DFT results

According to r2SCAN with HSE06 band edges, S_{C} in diamond (carbon) (optimal growth conditions for doping, S at 0 eV and C at 0.12 eV on a chemical-potential scale where the pure elements are 0) (remark: the defect may not keep this charge in a larger cell; not checked against measurements) has a ΔE_f(q = -2) with the Fermi energy at the VBM of 22.24 eV. According to r2SCAN+rVV10, the reaction O-H* + ZrCp(NMe2)3 → O-Zr(C5H5)(NMe2)2* + HNMe2 (first ligand exchange) on hydroxylated (-111) surface of monoclinic ZrO2, bearing 4.5 bridging OH groups per square nanometre (periodic surface cell, 1.33 nm²) (remark: not checked against measurements) has an energy of reaction between isolated reactants and isolated products of -2.23 eV, an overall reaction energy at the best site found, separated reactants to separated products of -2.87 eV, an energy of reaction from isolated reactants to adsorbed products, before any product desorbs of -2.50 eV and a ΔE_des of the gaseous product of 0.27 eV. At the transition-state theory on HSE06-D3(BJ)//r2SCAN+rVV10 level, the reaction O-H* + HfCp(OMe)3 → O-Hf(C5H5)(OMe)2* + MeOH (HfCp(OMe)3 = (cyclopentadienyl)trimethoxohafnium) on a-MoO3 surface (4.1 OH nm⁻²) representing the native oxide of molybdenum (cell footprint 1.46 nm², gas pressure set to 10 Pa) (remark: r2SCAN+rVV10 missed its lab check on sticking probabilities; an upper limit; from a constrained structure, not a true saddle; includes a rearrangement of the surface; one patch of a glass that a learned potential made; with estimated vibrations) shows a k_B T² d ln k/dT for the reaction from the adsorbed state at 250 °C of 0.64 eV and a log10 of the rate constant from the adsorbed state in s⁻¹ at 250 °C of 7.5. According to a mean-field microkinetic model on r2SCAN+rVV10//rev-vdW-DF2 (worse than guessing on published processes), thermal ALD of CoSi2 on Si-terminated CoSi2(111) from Co(EtCp)2, then SiH2Cl2 (doses: 10 Pa for 2 s then 100 Pa for 10 s, with 5 s purges) (remark: this model missed its lab check; growth from the precursor alone may be false; the model has no sink for the precursor's carbon, so any that stays limits growth; no growth of CoSi2, with solid SiC favoured; that may be false, as this functional puts deposition too far uphill) has a net growth per cycle (GPC) of Co at 100 °C of 0.00 atoms/nm² and a net growth per cycle (GPC) of Si at 100 °C of 0.00 atoms/nm². At the B2GP-PLYP-D3(BJ)//ωB97X-D3(BJ) level, the gas-phase dissociative ionization e⁻ + C5F10O → i-C3F7 + CF3CO⁺ + 2 e⁻ (parent molecule: perfluoro(3-methyl-2-butanone)) (remark: this method's mean absolute error is over its lab check's limit) shows a thermochemical reaction threshold ΔE(0 K) of 11.78 eV. According to RPBE//rev-vdW-DF2, the decomposition of chemisorbed or physisorbed AlH3Cl to surface-bound AlH2Cl and H on Al/Ir-terminated IrAl(110) (remark: a bond is so stretched that an adsorbate may be little more than its pieces; the barrier may be too low, as DFT didn't follow the whole path) has a forward activation barrier from the adsorbed reactant of 0.12 eV. At the r2SCAN+rVV10//rev-vdW-DF2 level, cyclo[CH(O)CHCH2CH2CHCH](ads) on Ir(211) (remark: the same calculation in rev-vdW-DF2 missed its lab check) shows a formation energy (gas-phase references: H2O, CH4, H2) of 4.92 eV. According to HSE06, V_O–S complex near the a-Al2O3/a-InGaZnO4 interface (0.6 angstroms inside the Al2O3 (amorphous) from interface 1) (remark: one site in one model; a metastable level; includes a wider rearrangement of the stack; this method missed its lab check) has a (+2/+1) charge transition level above the VBM of amorphous InGaZnO4 of 2.61 eV and a (+1/0) charge transition level above the VBM of amorphous InGaZnO4 of 1.57 eV. At the r2SCAN-D4//ωB97X-D3(BJ) level, gaseous Si(O)MeF (name: fluoro(methyl)oxosilicon) (remark: not checked against measurements) shows an IP_vert of 10.87 eV, an AIE of 10.34 eV, an adiabatic EA of 0.90 eV and a vertical detachment energy (VDE) of the anion of 1.88 eV. According to r²SCAN, an H on metal at an O vacancy holding one H (charge +1) in amorphous mixed oxide of indium, gallium and zinc in the atomic proportions 1:3:2 (remark: such values missed their lab check, which had only other elements; a learned potential made the glass) has a ²H quadrupole coupling e²qQ/h (C_Q), average magnitude over 17 sites of 0.061 MHz, a smallest ²H NMR quadrupolar coupling magnitude C_Q in a set of 17 sites of 0.032 MHz, a ²H quadrupole coupling e²qQ/h (C_Q), largest magnitude among 17 sites of 0.089 MHz, a variability (1 SD) in the magnitude of the ²H QCC (C_Q) across 17 sites of 0.014 MHz, a size of the quadrupole coupling C_Q of ²H (mean over the 4 sites where it's bonded to 2 Ga) of 0.066 MHz and a size of the quadrupole coupling C_Q of ²H (mean over the 4 sites where it's bonded to 1 Ga and 1 Zn) of 0.076 MHz. At the GGA-PBEsol level, tetragonal Hf0.5Zr0.5O2:Y,Ta (P42/nmc, 3.12% Y and 3.12% Ta relative to all cations) (fully relaxed Hf15Zr15YTaO64 supercell, one special quasi-random structure) (remark: the same calculation in r2SCAN+rVV10 missed its lab check; functionals disagree widely) shows an average low-frequency dielectric constant at constant strain of 83.0, a lowest principal low-frequency permittivity at constant strain, electronic plus ionic of 19.5, an intermediate principal static dielectric constant (strain-clamped) of 109.0 and a largest principal static dielectric constant at fixed strain of 120.5. At the r2SCAN+rVV10 level, a freestanding Hf0.5Zr0.5O2 membrane with (110) faces and 7 cation layers, derived from the monoclinic P21/c polymorph (Hf planes alternating with Zr planes, no capping or adsorbates) (remark: not checked against measurements; the k-mesh can miss a band edge) shows an ionisation energy on the higher-vacuum-level side of 5.76 eV, an ionization energy of the surface with the lower vacuum level of 5.62 eV, an electron affinity χ on the side with the higher vacuum level of 1.93 eV, an EA (lower-vacuum-level face) of 1.79 eV and a theoretical VBM–CBM gap (counting any surface states) of 3.8 eV. According to ωB97M-V/SMD//B3LYP-D4 with 12 explicit outer waters, [VF4(H2O)2] in water (geometry: octahedral, multiplicity: 2) has a total IAO charge on the outer water molecules of 0.28 e. According to RPBE, a single Ru adatom on Cu(111) with Si in a quarter of its top layer (remark: not checked against measurements; a lower site may have been missed; functionals disagree on its spin; the added element's arrangement is assumed) has an E_a for hopping along the fast-diffusion direction of 1.347 eV and an activation barrier for atomic exchange between the adatom and the surface layer of 0.812 eV. According to ωB97X-D3(BJ), gaseous MgCl(NMe2) (name: chloro(dimethylamido)magnesium) has a R_Mg–Cl of 2.182 Å, a R_Mg–N of 1.882 Å and an angle between the Mg–Cl and Mg–N bonds of 180 °. At the rev-vdW-DF2 level, OSiO(a) → SiO(a) + O(a) on the Mo(110) facet shows a stretched Si-O bond length in the TS geometry (bond breaking) of 2.14 Å, a modulus of the imaginary harmonic frequency of the transition structure on a rigid slab of 170 cm^-1, a q_ads(TS), net Bader charge of -1.59 e and a zero-point vibrational energy correction to the forward reaction barrier of -0.02 eV. According to RPBE, migration of the Ti_{Rh}–V_{Rh} pair in face-centered cubic rhodium (path: the lowest for long-range travel) (remark: a rival form or path lies close; the same calculation in PBEsol missed its lab check) has a ΔV_m (> 0 if the migration barrier rises under compression) of 2.8 Å³, a dE_m/dε for in-plane biaxial strain, (111) plane (ε > 0 in tension, min. over orientations) of -93 meV/%, a strain derivative of the migration barrier for biaxial strain in the (111) plane (tensile positive), maximum over orientations of -36 meV/%, a lowest (signed) strain coefficient of the migration energy among orientations, under uniaxial tension along [100] of -100 meV/% and a largest (most positive) strain coefficient of the migration energy among orientations, under uniaxial tension along [100] of 25 meV/%. According to ωB97M(2)//PBE0-D3(BJ), the gas-phase reaction BF → B + F (remark: not checked against measurements) has a reaction enthalpy for bond cleavage at 298 K of 758.2 kJ mol⁻¹. At the r2SCAN on HSE06 geometries level, a vacancy of O in monoclinic HfO2 (space group P21/c) (charge +1, spin 1/2, on the O site with 3 Hf at a mean 2.08 Å, about C1 symmetry, nucleus: Hf with 6 O at 2.03 to 2.22 Å, with the most spin) shows a net spin within the atom's Voronoi cell of 0.256 electrons. At the rev-vdW-DF2 with HSE06 band edges level, Na_{i} in zinc-blende gallium arsenide (each chemical potential set to the energy per atom of the pure element) (remark: a lower state may be missing; not checked against measurements) shows a midgap formation energy of 0.77 eV and a most stable charge state with the Fermi level at midgap of 1 e. According to r²SCAN, a nearest-neighbor N_{i}–O_{i} pair in 4H-silicon carbide (4H polytype, charge +1, Cs symmetry, atom: the defect's N, with 2 C and 1 Si as neighbours) has an on-site force constant along the stiffest axis (all other atoms fixed) of 71.2 eV/Å², a self-force constant along the middle principal axis with the rest of the lattice frozen of 36.6 eV/Å² and a smallest eigenvalue of the on-site force-constant matrix with all other atoms held fixed of 1.52 eV/Å². According to GGA-PBEsol, the Σ29(423)[11-2] symmetric tilt GB in fcc Ag (remark: the same calculation in r2SCAN missed its lab check) has a grain boundary energy of 0.649 J m-2. At the r²SCAN level, an In atom (with a share of the trapped electrons; neighbours O at 2.14, 2.21, 2.30 and 2.42 Å; nearest metal Zn at 2.61 Å; 4.13 Å from the defect) at an O vacancy holding one H (charge -1; as H on metal; the missing O was bonded to 1 Ga and 2 Zn; nearest metals Ga at 1.6 Å, Zn at 2.4 Å, Zn at 2.8 Å, Zn at 3.3 Å and Ga at 3.3 Å) in low-density amorphous InGaZnO4 (5.53 g/cm³) (remark: a learned potential made the glass; metals trap two of the electrons, and in HSE06 such forms are almost never as stable as charge +1) shows a s-electron gain inside the atomic sphere vs. the same atom with no defect of 0.17. At the HSE06 + Boltzmann transport with a constant mean free path level, Au4Al (space group P213) (r2SCAN structure) (remark: the same calculation in r2SCAN missed its lab check; the mean Hall coefficient's sign depends on the scattering that is assumed) shows an ordinary Hall coefficient for ω_cτ ≪ 1 at 295 K (R_H < 0 for electrons) of 2.75 ×10⁻¹⁰ m³/C.